DFT results

With PBE, we obtain for ordered Cs0.5K0.5HgI3 [C2221] a ΔEf of -0.79 eV/atom.
Calculations on lithium magnesium iron fluoride (LiMgFeF6) [P312] with r2SCAN+U yield a magnetic moment per atom of 0.00 Bohr magnetons per atom.
With r2SCAN+U fit to orders, we obtain for NiPdF4 [I-4m2] a Néel temperature in the mean-field approximation from a fit to the energies of magnetic configurations of 517 K.
Calculations on magnesium nickel oxide (Mg3NiO4) [Pm-3m] with r2SCAN+rVV10 yield a highest magnetic moment on any atom of 1.55 Bohr magnetons, a μ_0M_s of 0.00 T and an energy gain of the FM state over the most stable alternative spin configuration of -215 meV per magnetic atom.
Calculations on bismuth hafnium tantalum sulfide (BiHfTaS6) [R3] with HSE06 yield a calculated smallest direct band-gap energy Eg,dir of 2.24 eV.
Calculations on the Fe-Co-Rh-Ir compound Fe2Co2RhIr3 [P4/mmm] with r2SCAN yield a mean atomic volume of 13.3 Å³/atom.
With r2SCAN, we obtain for sodium copper oxide (Na2CuO2) [Immm] (remark: the magnetic order is undecided) a highest magnetic moment on any atom of 0.46 Bohr magnetons and a μ_0M_s of 0.12 T.
Calculations on rubidium chromium chloride (RbCrCl3) [C2/c] with r2SCAN+rVV10 yield a mean atomic volume of 25.7 Å³/atom.
With r2SCAN, we obtain for ReF4 [I4/m] a mean atomic volume of 13.6 Å³/atom.
Calculations on calcium lanthanum antimonide (Ca3La3Sb4) [P4/nmm] with r2SCAN yield a ΔEf of -1.25 eV/atom.
With LDA, we obtain for sodium aluminum tin oxide (NaAlSnO4) [P-6] (compare: mixture) a volume in the local-density approximation of 10.27 Å³/atom and an E_f (LDA) of -2.454 eV/atom.
With PBE, we obtain for yttrium copper sulfide (YCu5S4) [P-1] (no spin) a mean atomic volume of 17.2 Å³/atom.
With PBE, we obtain for the Zr-W-Fe compound Zr2WFe3 [P63/mmc] a mean atomic volume of 15.3 Å³/atom.
With r2SCAN, we obtain for silver lead fluoride (AgPbF6) [P42/m] a mean atomic volume of 12.5 Å³/atom.
With HSE06, we obtain for Li3Fe2O5 [C2/m] an electronic band gap at the HSE06 level of 1.51 eV.
Calculations on niobium vanadium oxide (NbVO5) [Cm] with r2SCAN yield a theoretical density of 4.05 g/cm3, an energy relative to competing phases of 68 meV per atom and a cohesive energy of the solid of 6.27 eV/atom.
With r2SCAN, we obtain for zirconium molybdenum antimonide (Zr6MoSb2) [P-62m] a mean atomic volume of 22.0 Å³/atom.
With PBEsol, we obtain for scandium zirconium iron antimonide (Sc3Zr3FeSb2) [P-62m] a mean atomic volume of 20.9 Å³/atom.
With r2SCAN linear response, Monte Carlo, we obtain for Cr(SeO3)2 [P21/c] (transition: Curie) a Curie temperature from linear response of 92 K.
Calculations on lanthanum gold antimonide (La3Au3Sb4) [I-43d] with HSE06, on r2SCAN's cells yield a pressure coefficient of the HSE06 band gap of -0.3 meV per GPa and a volume deformation potential aV of the HSE06 bandgap of 0.02 eV.
Calculations on the Sc-Ni-Rh compound ScNi4Rh [F-43m] with PBEsol yield a theoretical density of 8.64 g/cm3 and a density of states at the Fermi energy of 1.26 per eV per atom.
Calculations on Eu2(CN2)F2 [P-3m1] with r2SCAN yield a ΔEf of -2.29 eV/atom.
Calculations on GdScGe [I4/mmm] with PBE yield a ΔEf of -0.75 eV/atom.
With r2SCAN, we obtain for lithium iron sulfide (Li3Fe4S7) [R3] a ΔEf of -0.85 eV/atom.
Calculations on BaCuScTe3 [Cmcm] with r2SCAN yield a theoretical density of 5.88 g/cm3, an energy relative to competing phases of -26 meV per atom and a cohesive energy of the solid of 4.16 eV/atom.
Calculations on Li2OsF5 [I422] with r2SCAN yield a mean atomic volume of 14.4 Å³/atom.
Calculations on MoTeSe [P3m1] with r2SCAN+rVV10 yield a theoretical density of 7.24 g/cm3, an energy relative to competing phases of 31 meV per atom and a cohesive energy of the solid of 4.23 eV/atom.
With r2SCAN+D4, we obtain for (H2SO4)2(N3S4)(HSO4) [P1] a theoretical density of 1.89 g/cm3 and an energy relative to competing phases of 123 meV per atom.
Calculations on lithium manganese chloride (Li2MnCl4) [Cmmm] (double counting: following, kelvin: 600) with PBEsol+DMFT at 600 K yield a spectral weight on magnetic ions normalised to the total at the poorer edge of the DMFT energy gap, assigned 0 if there is no gap or a broad band sets it of 48 % and a mean long-time local moment on manganese in dynamical mean-field theory of 4.9 Bohr magnetons.
Calculations on barium scandium oxide (Ba5Sc4O11) [I4/mmm] with r2SCAN yield an elastic shear modulus of 50 GPa and a Young's modulus E of 129 GPa.
With r2SCAN+rVV10, we obtain for Ag3Au2In5Se10 [P1] a calculated E_gap of 0.90 eV.
Calculations on ThOSe [P213] with PBE yield a theoretical density of 8.42 g/cm3, an energy relative to competing phases of 48 meV per atom and a cohesive energy of the solid of 6.87 eV/atom. When ThOSe (PbFCl type, P4/nmm) is measured, the density is 9.49 g/cm³ (X-ray density, X-ray diffraction).